Task: estimate the GGA-PBEsol result for Mn6Co5Ge in Cmmm.
Answer: ΔEf -0.01 eV/atom

Q: What does r2SCAN+rVV10 give for AlGaBi2O8 in Immm?
A: The atomic volume is 11.5 A^3/atom.

Q: What does HISS give for a neutral vacancy on the magnesium sublattice in MgAuCu2 in P4/mmm (32-atom supercell)?
A: The DOS within ~0.4 eV of EF is 0.238 states/eV per atom.

Task: estimate the GGA-PBEsol result for indium on the germanium site in Ti4Co7Ge6 in Im-3m (1 in every 12 substituted).
Answer: DOS within ~0.4 eV of EF 0.737 states/eV per atom

Q: What does HSE give for IrAl6Si2 in P31m (remark: doubtful)?
A: The DOS within ~0.4 eV of EF is 0.215 states/eV per atom.

Task: estimate the SOGGA result for In3Ga3N5As in P3m1.
Answer: computed energy of the lowest unoccupied state relative to the highest occupied state 0.000 eV

Q: What does r2SCAN+SOC give for TiPt in P4/mmm?
A: The computed band-gap energy is 0.00 eV.

Q: What does GGA-PBEsol give for a BaCaNi4Ge2(11-20) slab in P-6m2 (8.1-Å-thick slab) (remark: doubtful)?
A: The DOS within ~0.2 eV of EF is 0.801 states/eV per atom.

Task: estimate the MACE-MPA-0 (machine-learned potential) result for manganese on the cobalt site (next to 6 Co, 2 Ni and 4 Ru) in RuCo2Ni in Pmm2 (1 in every 16 substituted).
Answer: substitutional energy -0.19 eV

Q: What does GGA-PBEsol give for Rh3Ni in Fmmm (remark: doubtful: it relaxed to a cell whose proportions differ from the given one's by over 8%)?
A: The elastic stiffness constant C13 is 207.6 GPa, the elastic stiffness constant C33 is 418.7 GPa, the elastic stiffness constant C44 is 181.5 GPa, the largest single-site spin moment (m_max) is 0.456 μB, the ν_VRH is 0.279 and the aggregate compressional wave velocity VP is 6.206 km/s.

Task: estimate the HSE result for gallium on the silicon site (site 1 of 3) in Ti3Mo2Si3C8 in P3m1 (doped with 11.1% gallium).
Answer: DOS within ~0.4 eV of EF 0.246 states/eV per atom

Q: What does r2SCAN+rVV10 give for a trirutile Ta2VO6(100) slab (9.5-Å-thick slab) (remark: not the ground state)?
A: The VBM depth below vacuum is 5.19 eV.

Task: estimate the PET-MAD-S 1.6 (machine-learned potential) result for a neutral sulfur self-interstitial in Hg2Zn2S3Se in Cm (32-atom simulation cell, with respect to the elemental phases).
Answer: formation energy 1.53 eV

Q: What does HISS give for a NiAgCu2(11-20) slab in R3m (3.9-Å-thick slab)?
A: The DOS within ~0.2 eV of EF is 0.237 states/eV per atom, the near-EF spin polarization is -3.57 % and the largest single-site spin moment (m_max) is 0.995 μB.

Task: estimate the HSE result for GeSi7C7Sn in P3m1.
Answer: DOS within ~0.4 eV of EF 0.108 states/eV per atom

Q: What does DFT-LDA give for a MgCdS2(100) slab in Pna21 (3.5-Å-thick slab)?
A: The CBM depth below vacuum is 3.66 eV.

Q: What does GGA-PBEsol give for Be substituting for Ga (next to 3 As and 1 P) in Ga8PAs7 in I-42m (1 in 16)?
A: The substitutional energy is 0.65 eV.

Task: estimate the BEEF-vdW result for a neutral vacancy on the iron sublattice in A-site-ordered perovskite SrFe4Cu3O12 (40-atom simulation cell, with respect to the elemental phases) (remark: doubtful: it includes the strain energy of another functional's geometry).
Answer: formation energy 4.62 eV

Task: estimate the r²SCAN result for a neutral phosphorus self-interstitial in La2Pd5P2 in P4/mmm (36-atom supercell).
Answer: DOS within ~0.4 eV of EF 0.299 states/eV per atom

Task: estimate the WC result for a neutral vacancy on the antimony sublattice (site 3 of 3) in GaAl5As3Sb3 in Pm (24-atom simulation cell, with respect to the elemental phases) (remark: doubtful: it includes the strain energy of another functional's geometry).
Answer: formation energy 3.19 eV

Q: What does r²SCAN give for Si substituting for Ge (next to 3 Ir) in Mg4IrRhGe2 in P-6m2 (1 in 8)?
A: The lattice parameter a is 4.252 Å, the c is 8.790 Å, the average distance from the impurity site to the 3 nearest atoms is 2.400 Å and the relative variation of the volume per atom is -0.493 %.

Task: estimate the HSE result for a neutral Ag-on-Mg antisite (next to 7 Ag, 6 Mg and 1 Sn) in Mg4Ag3Sn in R-3m (32-atom cell).
Answer: DOS within ~0.4 eV of EF 0.238 states/eV per atom

Task: estimate the r²SCAN result for a SrTlO2Br(010) slab in P21/m (8.7-Å-thick slab).
Answer: VBM depth below vacuum 5.79 eV

Task: estimate the GGA-PBEsol result for Ta3Ir5 in Pbam.
Answer: atomic volume 15.2 A^3/atom